PBEsol run on Mg/Si co-substituted wurtzite GaN with cation-site fractions of 8.33% Mg and 8.33% Si, (0001) film, biaxial strain ε = -2%, one quasi-random cation arrangement in a Ga₄₀Mg₄Si₄N₄₈ cell (remark: not checked against measurements) finished: open-circuit longitudinal sound velocity along the c axis = 8.35 km s⁻¹